Calculated properties

Cr3Na3GeO8 (space group P2/m, #10), uniaxial strain ∥ [010]: +2% by GGA-PBEsol => V/N 10.8 A^3/atom